a-TiO2 slab with 4.1 surface OH per nm², reaction C4H10O3P* + H2O → BuPO3H2 + OH* at a full inhibitor layer of butylphosphonic acid (bound by BuPO3H2 + OH* → PC4H10O3* + H2O; 3.4 per nm²), supercell area of 1.46 nm² by rev-vdW-DF2//r2SCAN+rVV10 (remark: r2SCAN+rVV10 missed its lab check on layers' densities and losses; one patch of a glass that a learned potential made) => adsorbed-product state energy with respect to the isolated reactants 1.15 eV, reaction energy between isolated reactants and isolated products 1.46 eV, gaseous product desorption energy 0.31 eV
Ta(NH3)I2* isomerization to Ta(NH2)(HI)I* on ε-TaN(10-11) (N termination) by r2SCAN+rVV10//rev-vdW-DF2 (remark: this method puts whole depositions too far uphill) => Δ_rE for separately adsorbed species 1.50 eV
*CF3CHCHC(CF3)O → *CF3CCHC(CF3)O + *H on theta-CuAl2(001) (Al-terminated) by optB88-vdW//rev-vdW-DF2 (remark: not checked against measurements; the surface itself rearranges) => Δ_rE for separately adsorbed species 0.64 eV
MoO2Cl2* + SiI3* → MoO2Cl* + SiClI3* on tetragonal MoSi2(112) (Si termination) by r2SCAN+rVV10//rev-vdW-DF2 (remark: this method puts whole depositions too far uphill; the surface itself rearranges; an adsorbate has partly split) => Δ_rE for separately adsorbed species -0.70 eV
the reaction W(CH3C(CH2)(CH3)N)* → W* + CH3C(CH2)(CH3)N* on Si-terminated tetragonal WSi2(112) by RPBE//rev-vdW-DF2 (remark: this method puts whole depositions too far uphill) => Δ_rE for separately adsorbed species 0.93 eV
α-cristobalite SiO2(101) with 4.9 single Si-OH groups per nm², reaction O-Zr(C5H5)(NMe2)2* + H → O-Zr(C5H5)(NMe2)* + HNMe2 (ligand's removal by a hydrogen atom; following O-H* + ZrCp(NMe2)3 → O-Zr(C5H5)(NMe2)2* + HNMe2; the grafted Zr is bonded to one O of the surface), surface supercell of 1.63 nm² by HSE06-D3(BJ)//r2SCAN+rVV10 (remark: not checked against measurements; other bonds change too) => energy of the separated products relative to the separated reactants -0.80 eV, product-complex energy relative to the separated reactants (products adsorbed, not yet desorbed) -1.92 eV, ΔE_des of the gaseous product 1.12 eV
reaction Al(N(CH3)2)2(acac)* → Al(N(CH3)2)2* + acac* on Al-terminated RuAl(100), acac: acetylacetonate by r2SCAN+rVV10//rev-vdW-DF2 (remark: this method puts whole depositions too far uphill) => Δ_rE for separately adsorbed species 1.21 eV
clean W(110), reaction Mo(C6H6)2 → Mo(C6H6)* + C6H6*, supercell area of 1.13 nm² by RPBE//r2SCAN+rVV10 (remark: not checked against measurements; a structure isn't fully relaxed) => adsorbed-product state energy with respect to the isolated reactants -2.50 eV
*H2O + *Cl → *HCl + *OH on Ni(111) by r2SCAN+rVV10//rev-vdW-DF2 (remark: not checked against measurements) => Δ_rE for separately adsorbed species 1.23 eV
surface reaction BH(ads) → B(ads) + H(ads) on Mo(321) by RPBE//rev-vdW-DF2 (remark: not checked against measurements) => Δ_rE for separately adsorbed species -0.04 eV
Co(CH2CHCH2)(CO)* → Co(CO)* + CH2CHCH2* on Co/Si-terminated CoSi(100) by rev-vdW-DF2 (remark: this method puts whole depositions too far uphill) => Δ_rE for separately adsorbed species 0.38 eV
reaction Ti(N(CH3)2)2Cl* + Al(CH3)3Cl* → Ti(N(CH3)2)2(CH3)Cl* + Al(CH3)2Cl* on Al-terminated Al3Ti(110) by rev-vdW-DF2 (remark: this method puts whole depositions too far uphill; an adsorbate has partly split) => Δ_rE for separately adsorbed species -0.22 eV
amorphous Si3N4 with 4.3 NH2 and 4.3 NH per nm², reaction N-H* + Ru(tmm)(CO)3 → N-Ru(CO)3(tmm·H)* (Ru(tmm)(CO)3 = tricarbonyl(trimethylenemethane)ruthenium) at a full inhibitor layer of dichlorodimethylsilane (bound by SiMe2Cl2 + H* → SiC2H6Cl* + HCl; 2.6 per nm²), 1.16 nm² cell by r2SCAN+rVV10 (remark: not checked against measurements; its edge-sharing tetrahedra may be unusually reactive; one patch of a glass that a learned potential made; the slab has a lower form) => adsorbed-product state energy with respect to the isolated reactants 2.05 eV
elementary step SiFI* → SiI* + F* on the Ru/Si-terminated (110) surface of RuSi in the CsCl structure type by r2SCAN+rVV10//rev-vdW-DF2 (remark: not checked against measurements) => Δ_rE for separately adsorbed species 0.70 eV
the reaction CH2CH* → C2H2* + H* on Pt(111) by r2SCAN+rVV10//rev-vdW-DF2 (remark: not checked against measurements) => Δ_rE for separately adsorbed species -0.15 eV
the reaction AlH3F* → AlH2F* + H* on Al/Rh-terminated RhAl(110) by optB88-vdW//rev-vdW-DF2 (remark: this method puts whole depositions too far uphill) => Δ_rE for separately adsorbed species -0.17 eV
amorphous SiO_x network with stoichiometry x = 1.75 (represented by Si40O70), reaction Si-O + HF → Si-F + H-O of one molecule with one Si-O bond, for one representative 1.62 Å Si–O bond, attacked Si coordinated by 4 O, leaving O by 2 Si, Si–O–Si angle 125° by PBE0-D3(BJ) on r2SCAN+rVV10 geometries (remark: the same calculation in r2SCAN+rVV10 missed its lab check on reaction energies; the glass is a bond-switching model; the attacked bond doesn't fully break) => reaction energy relative to the gas-phase molecule and the pristine glass (negative = exothermic) 0.38 eV
*CHCHCHCCCHO + *O → *CHCHCHCCCO + *OH on Ru(10-11) by optB88-vdW//rev-vdW-DF2 (remark: not checked against measurements) => Δ_rE for separately adsorbed species 0.84 eV
bare (100)-oriented Si surface reconstructed into a p(2×2) pattern of tilted dimers, reaction SiH4 → SiH3* + H*, supercell area of 1.18 nm² by rev-vdW-DF2//r2SCAN+rVV10 (remark: not checked against measurements) => adsorbed-product state energy with respect to the isolated reactants -1.99 eV
otherwise uncovered germanium (001) surface with 2×1 periodicity, reaction H* + H* → H2(g) (recombinative desorption) at neighbouring atoms of two dimers in one row (Ge-H and Si-H), surface supercell of 2.56 nm² by RPBE//r2SCAN+rVV10 (remark: not checked against measurements) => ΔE to the non-interacting products (reaction energy) 0.86 eV, reaction energy, final state = products on the surface before desorption 1.03 eV
Al(CH3)ClF* → AlClF* + CH3* on Al/Ir-terminated IrAl(110) by optB88-vdW//rev-vdW-DF2 (remark: this method puts whole depositions too far uphill) => Δ_rE for separately adsorbed species -0.08 eV
*Rh(CH2CHCH2)3 + *O → *Rh(CH2CHCH2)2(CH2CHCH) + *OH on Rh(211) by rev-vdW-DF2 (remark: this method puts whole depositions too far uphill) => Δ_rE for separately adsorbed species -0.68 eV
elementary step acac* → CH3C(O)CHC(CH2)O* + H* on CoAl(110) terminated by both Al and Co, acac: acetylacetonate by RPBE//rev-vdW-DF2 (remark: not checked against measurements) => Δ_rE for separately adsorbed species -0.24 eV
clean Ge(001)-(2×1), reaction C (second layer) + Ge (top layer) → C (top layer) + Ge (second layer) (direct exchange between the top two layers; the two bonded atoms swap places directly, with no adatom or vacancy to help), surface supercell of 2.56 nm² by rev-vdW-DF2//r2SCAN+rVV10 (remark: not checked against measurements) => reaction energy ΔE 0.03 eV